Calculated properties

When AcB12H12 [P31c] is calculated with r²SCAN, the total magnetic moment per atom is 0.04 Bohr magnetons per atom.
When Zn₂Cu₂Ba₃Sb₄ [P3̄m1, #164] is calculated with r²SCAN+rVV10, the crystallographic density Dx is 6.10 g/cm³.
We ran r²SCAN on ZnPt₄Mn₃ [Pmmm, #47] and found that its zz component of the Zn electric-field-gradient tensor in its principal axis system is -1.27 ×10²¹ V/m², its Zn quadrupolar asymmetry parameter ηQ is 0.20, its magnitude of CQ(Zn) is 3.75 MHz and its max. NQR freq. (Zn) is 1.11 MHz.
When Ga₂InY₅ [I4/mcm, #140] is calculated with r²SCAN, the number of electrons outside the atoms per formula unit is 0.04.